CsRbZn2I6 [Cm]; HSE06 hybrid DFT; average nearest-neighbor distance around Cs (CN = 11) 4.354 Å; average nearest-neighbor distance around Rb (CN = 11) 4.305 Å